Computed values

B1 yttrium monoselenide, neutral interstitial hydrogen atom (H_i), Y-rich case, periodic cell with 32 atoms by r2SCAN (remark: doubtful) => energy of formation -0.11 eV
CdI2-type MgI2 (space group P-3m1), sheet, 3 layers by HSE06+D3(BJ) => conduction band minimum below the vacuum level 2.46 eV
Na3As-type sodium antimonide, (0001) surface, 9.5-Å-thick slab by r2SCAN => ionization potential (IP) 2.91 eV [experimental value: Na3Sb (P63/mmc): ionisation energy 3.1 eV (film, photoelectric threshold energy, photoemission threshold)]
Ni (nickel), (111) surface, 22.3-Å-thick slab by PBE => surface formation energy 1.90 J m⁻² [experimental value: Ni (fcc, Fm-3m): mean surface energy 1.8 J/m²]